Calculated properties

compound & functional & remark & common logarithm of the compensating charge per cubic centimetre \\
\hline
575 °C-annealed BP with a BAs content of 40% and beryllium doping of 10^17.15 cm⁻³ (growth conditions: 900 °C, anion share 0, 10^−3 bar hydrogen) & VASP (PBEsol with hybrid band edges) & an upper limit & 12 \\
400 °C-annealed SnS with a SnSe content of 10% and potassium doping of 10^18.55 cm⁻³ (growth conditions: 400 °C, anion share 1, 10^−1.5 bar hydrogen) & our DFT code (r2SCAN) & hydrogen from H2 or its compound with the anion, whichever gives it the lower chemical potential; an upper limit & 12 \\